Within DFT-PBEsol, hexagonal MnIn2Al6 [P-62c] is found to have a near-Fermi-level density of states (DOS, window half-width ≈ 0.4 eV) of 0.468 states/eV per atom, a DOS spin polarization near EF of -6.55 % and a maximum local spin moment of 2.691 μ_B.
Within GW (G0W0 from r2SCAN), C34H44 [P-1] is found to have a calculated minimum vertical band gap of 3.326 eV.
Within r2SCAN+rVV10, PbS2 [P21/c] (remark: doubtful) is found to have an average volume per atom of 25.6 Å^3/atom.
Within DFT-HSE06, ReTe2Cl12 [P-1] (+2.4% uniaxial strain along [001], other dimensions held) is found to have a calculated band gap of 2.35 eV.
Within HSE06+D3, SnTeS4 [P2/m] (+4.5% shear strain between [100] and [010]) is found to have a calculated minimum vertical band gap of 1.692 eV, a strain energy per atom of 0.781 meV per atom and a tangential stress of 0.228 GPa.
Within SCAN+rVV10, cubic VMn2 [Fd-3m] is found to have an E_form of 0.11 eV/atom.
Within LAK, orthorhombic TiMoGe4 [F222] (remark: doubtful: it includes the strain energy of another functional's geometry) is found to have an E_form of -0.10 eV/atom.
cubic Nb6GaSn [Pm-3] (fixed Nb6GaGe cell) was studied in DFT-PBEsol, where its near-Fermi-level density of states (DOS, window half-width ≈ 0.2 eV) equals 1.390 states/eV per atom.